Q: What does PBEsol with a finer k-mesh on r2SCAN+rVV10 geometries give for a shorted capacitor of polar (Pca21) Hf0.5Zr0.5O2 (001) between Ti-ended TiN(111) electrodes (8 cation planes thick, ordered alloy, rock-salt TiN strained to fit the film, abrupt single-domain model, polarization counted from cubic fluorite, with 1/2 O removed and 1/2 N added for each outermost cation at its top interface) (remark: not checked against measurements)?
A: The energy difference between the polarities (polarized up minus down) is -0.09 J/m².